Simulation summary

[HSE06+SOC] hexagonal KCdCO3F [P-6c2, hexagonal], mobile holes (h⁺) (remark: The holes are so heavy that they may hop rather than move in bands, which the calculation assumes): highest power factor over relaxation time (300 K) = 24 ×10¹⁰ W/(m K² s), highest power factor over relaxation time (600 K) = 22 ×10¹⁰ W/(m K² s), highest power factor over relaxation time (900 K) = 20 ×10¹⁰ W/(m K² s)
[r2SCAN+rVV10 and r2SCAN] tetragonal Al2SrTe4 [I422, tetragonal]: strongest infrared line = 289 cm-1, strongest infrared line's intensity = 929 km/mol, total infrared intensity = 1962 km/mol, highest polar longitudinal frequency = 333 cm-1
[r2SCAN] monoclinic AgCa2O3 [C2/m, monoclinic]: magnetic moment = 0.00 μB/atom
[r2SCAN+rVV10] orthorhombic PtRb2Se2 [Immm, orthorhombic], 600 K: cubic forces at classical thermal displacements percent of harmonic = 29, four phonon percent of heat carrying phonons scattering = 19, tunnelling percent of conductivity = 7
[r2SCAN+SOC] orthorhombic KSCN, mobile holes (h⁺): Seebeck coefficient at 600 K (doping 1e+18 per cm³) = 713 μV/K, Seebeck coefficient at 600 K (doping 1e+19 per cm³) = 515 μV/K, Seebeck coefficient at 600 K (doping 1e+20 per cm³) = 318 μV/K, Seebeck coefficient at 600 K (doping 1e+21 per cm³) = 131 μV/K
[r2SCAN] monoclinic MoGdO4Cl [C2/m, monoclinic], 300 K: frequency below which heat is carried (50%) = 43 cm-1, frequency below which heat is carried (90%) = 184 cm-1
[r2SCAN] orthorhombic Dy2OS2 [Pnma, orthorhombic]: static dielectric constant = 16.5
[r2SCAN] orthorhombic TaGaO4 [Cmmm, orthorhombic], 600 K: median speed (heat carriers along the worst direction) = 2.4 km/s, median lifetime (heat carriers along the worst direction) = 2.1 ps